Simulation summary

1. rutile-type ZrO2: r²SCAN quadrupole coupling size (O) 0.739 MHz, highest NQR line (O) 0.212 MHz
2. La6As2P3S [C2/m]: r2SCAN+rVV10 quadrupole coupling size (S) 1.00 MHz, highest NQR line (S) 0.540 MHz
3. Rb2MnCl4F2 [I4/mmm]: r2SCAN+U+rVV10 quadrupole coupling size (Mn) 39.4 MHz, highest NQR line (Mn) 11.8 MHz, field gradient Vzz (Cl) 18.5 ×10²¹ V/m², field gradient's asymmetry (Cl) 0.02, quadrupole coupling size (Cl) 36.5 MHz, highest NQR line (Cl) 18.2 MHz
4. Tutton salt Cs2Ni(SO4)2·6H2O: r2SCAN+U quadrupole coupling size (Ni) 9.09 MHz, highest NQR line (Ni) 4.85 MHz, field gradient Vzz (S) -0.61 ×10²¹ V/m², field gradient's asymmetry (S) 0.91, quadrupole coupling size (S) 1.03 MHz, highest NQR line (S) 0.581 MHz
5. SrScO(BO3) [Pnma]: r²SCAN quadrupole coupling size (Sc) 26.9 MHz, highest NQR line (Sc) 5.75 MHz, field gradient Vzz (B) 2.71 ×10²¹ V/m², field gradient's asymmetry (B) 0.15, quadrupole coupling size (B) 2.66 MHz, highest NQR line (B) 1.33 MHz
6. Sr2BiScO6 [P21/c]: r²SCAN quadrupole coupling size (Bi) 26.0 MHz, highest NQR line (Bi) 4.17 MHz, field gradient Vzz (Sc) 0.32 ×10²¹ V/m², field gradient's asymmetry (Sc) 0.26, quadrupole coupling size (Sc) 1.71 MHz, highest NQR line (Sc) 0.364 MHz
7. Zr6CuO [P-1]: r²SCAN quadrupole coupling size (O) 0.951 MHz, highest NQR line (O) 0.269 MHz
8. ScZrPt6 [P4/mmm]: r²SCAN quadrupole coupling size (Zr) 1.34 MHz, highest NQR line (Zr) 0.401 MHz
9. Sr3MgAl [Cmcm]: r²SCAN quadrupole coupling size (Al) 1.43 MHz, highest NQR line (Al) 0.425 MHz
10. Na3BaSr2BiAs2 [Amm2]: r2SCAN+rVV10 quadrupole coupling size (Sr) 44.0 MHz, highest NQR line (Sr) 7.33 MHz, field gradient Vzz (Bi) -23.1 ×10²¹ V/m², field gradient's asymmetry (Bi) 0.27, quadrupole coupling size (Bi) 235 MHz, highest NQR line (Bi) 39.0 MHz
11. La2MnAgAs2O2 [P-4m2]: r²SCAN quadrupole coupling size (As) 44.1 MHz, highest NQR line (As) 23.0 MHz
12. Zr2Co2Zn [Immm]: r²SCAN quadrupole coupling size (Co) 9.33 MHz, highest NQR line (Co) 1.81 MHz, field gradient Vzz (Zn) 7.97 ×10²¹ V/m², field gradient's asymmetry (Zn) 0.74, quadrupole coupling size (Zn) 23.5 MHz, highest NQR line (Zn) 6.50 MHz
13. K2CaPbCl6 [P21/c]: r2SCAN+rVV10 quadrupole coupling size (Ca) 0.344 MHz, highest NQR line (Ca) 0.072 MHz, field gradient Vzz (Pb) -2.69 ×10²¹ V/m², field gradient's asymmetry (Pb) 0.51
14. NaSrPS4 [P21/m]: r2SCAN+rVV10 quadrupole coupling size (Sr) 24.7 MHz, highest NQR line (Sr) 4.02 MHz, field gradient Vzz (P) 0.53 ×10²¹ V/m², field gradient's asymmetry (P) 0.55
15. Cr2Ru2N [R-3m]: r²SCAN quadrupole coupling size (Ru) 10.8 MHz, highest NQR line (Ru) 2.87 MHz, field gradient Vzz (N) 0.56 ×10²¹ V/m², field gradient's asymmetry (N) 0.29, quadrupole coupling size (N) 0.276 MHz, highest NQR line (N) 0.227 MHz
16. Sc2BiO [P4/nmm]: r²SCAN quadrupole coupling size (O) 1.15 MHz, highest NQR line (O) 0.344 MHz